First-principles data

crystal; system; theory; remark; E_seg relative to a substitutional site in bulk RhAl (negative if bound) [eV]
RhAl (CsCl prototype), Σ3 (111)[1-10] symmetric tilt grain boundary, Nb on Al site; solute on the roomiest Al site, 0.61 nm² of boundary per solute atom; r2SCAN meta-GGA; not checked against measurements; -0.12